Computed values

When Al$_{3}$GaN$_{3}$P (Pm, no. 6) is calculated with SevenNet-l3i5 (machine-learned potential), the longitudinal wave speed c$_{L}$ in a polycrystal is 7.899 km s⁻¹, the transverse wave speed c$_{T}$ in a polycrystalline solid is 4.222 km s⁻¹ and the θ$_{D}$^el is 600.8 K.
We ran r2SCAN on a (001) slab of InRh$_{4}$Se$_{8}$ (F-43m, no. 216) (15.8-Å-thick slab) and found that its calculated energy band gap is 0.0 eV.
When a (111) thin film of GaRh$_{3}$ (~13 Å thick, outermost Ga replaced by Al) is calculated with HSE12s, the E$_{vac}$ − E$_{F}$ is 4.9 eV.
When a neutral native Ru interstitial in Ru$_{3}$Te$_{8}$ (R-3, no. 148) (supercell of 33 atoms, under ruthenium-rich conditions) is calculated with r2SCAN, the E$_{form}$ is -1.7 eV.
We ran PBEsol on a neutral H interstitial in AlB6N7 (C2) (56-atom cell, from the pure elements) and found that its E$_{form}$ is 4.0 eV.
When neodymium tritelluride (NdTe$_{3}$) (Cmcm, no. 63) is calculated with HISS, the max. atomic spin moment m$_{s}$ is 3.043 μB.
When a sheet of VPtSe3Te (Pm) (1 layer) is calculated with HSE03, the magnetic moment is 0.2 μB/atom.
When a (101) slab of La$_{2}$O$_{5}$Se$_{2}$Ta$_{2}$ (I4/mmm, no. 139) (8.0-Å-thick slab) is calculated with MACE-MPA-0 (machine-learned potential), the γ$_{surf}$ is 0.6 J m-2.
When a P atom occupying a S lattice site (next to 2 Nb and 1 W) in a sheet of NbS$_{2}$Te$_{2}$W (sublattice concentration 1/12) is calculated with PBEsol (remark: doubtful: the cells may differ in a second way, such as a distortion that only some of them made, so their differences needn't come from the stated change), the ΔE$_{sub}$ is 1.7 eV.
When a neutral Al-on-Zn antisite (next to 3 Al and 9 Zn) in Zn4Al3 (P63/m) (28-atom cell) is calculated with r2SCAN, the electronic DOS in a window of about ±0.4 eV centered on the Fermi energy is 0.346 states/eV per atom.
We ran PET-OMat-S+D3(BJ) (machine-learned potential) on GaAl4As2Sb3 (I-4m2) and found that its average volume per atom is 27 A^3/atom.
We ran LDA on the (110) surface of IrRhZnSi (F-43m) (4.2 Å film) and found that its E$_{vac}$ − E$_{F}$ is 5.0 eV.